Compound & System & Theory & Remark & Result \\
\hline
Ir_3 cluster on α-cristobalite SiO$_2$(101) with 4.9 single silanols per nm² & putative global minimum, unreacted with the surface & r2SCAN+rVV10 & this method missed its lab check; rests on an intact structure that is metastable against reacting with the surface & energy per atom relative to the bulk metal 4.10 eV; cohesive energy per atom of the adsorbed cluster, including its bonding to the surface, vs. free atoms (positive = bound) 3.48 eV \\
gas-phase dissociative electron attachment e⁻ + EtNH2 → NHEt + H⁻ & parent molecule: ethylamine & CCSD(T)//ωB97X-D3(BJ) & not checked against measurements & 0 K thermochemical limit for the reaction 3.48 eV \\
*C$_2$H$_5$ + *O → *CH$_3$CH + *OH on Ir(211) & - & harmonic transition-state theory on RPBE//rev-vdW-DF2 & - & log10(k$_f$/s⁻¹) at 200 °C, per site at unit coverages -1.1; log10(k$_f$/s⁻¹) at 300 °C, per site at unit coverages 1.4; log10(k$_f$/s⁻¹) at 400 °C, per site at unit coverages 3.3; log₁₀(k_−1/s⁻¹), reverse step, per site with θ = 1 for each reacting adsorbate, T = 300 °C -0.8 \\
B–hfac bond cleavage on Ru(0001) (BOC(CF$_3$)(CHC(CF$_3$)(O))* → hfac* + B*) & hfac: hexafluoroacetylacetonate & RPBE//rev-vdW-DF2 & not checked against measurements & ΔE of reaction with adsorbates at infinite separation 0.52 eV \\